DFT results

With B3LYP-D4/C-PCM, we obtain for the intermediate in the aqueous cleavage of the Si-B bond of Si(OH)3-BH3⁻ (a cluster model of boron-doped silicon) by HF (3 further explicit waters, etchant at 1 mol/L, direct path with no adduct; at this point: with the bond whole) a Si-B distance (bond to the leaving group) of 2.158 Å.

With B3LYP-D4/C-PCM, we obtain for the second transition state in the aqueous cleavage of the Si-B bond of SiH2(OH)-BH3⁻ (a cluster model of boron-doped silicon) by water (3 further explicit waters, in pure water, direct path with no adduct; at this point: Si-O forms and Si-B breaks) a Si-B distance (bond to the leaving group) of 2.598 Å, a magnitude of the imaginary frequency of 96 cm-1, a Si-O distance (forming bond) of 2.518 Å and an angle between the forming bond and the bond to the leaving group of 152 degrees.

With B3LYP-D4/C-PCM, we obtain for the intermediate in the aqueous cleavage of the Si-B bond of SiH2(OH)-BH3⁻ (a cluster model of boron-doped silicon) by F⁻ (3 further explicit waters, etchant at 1 mol/L, direct path with no adduct; at this point: with the bond whole) (remark: continuum solvation is poor at so high a charge) a Si-B distance (bond to the leaving group) of 2.456 Å.

Calculations on the intermediate in the aqueous cleavage of the Si-B bond of SiH2(OH)-BH3⁻ (a cluster model of boron-doped silicon) by HF2⁻ (3 further explicit waters, etchant at 1 mol/L, direct path with no adduct; at this point: with the bond whole) with B3LYP-D4/C-PCM (remark: continuum solvation is poor at so high a charge) yield a Si-B distance (bond to the leaving group) of 2.238 Å.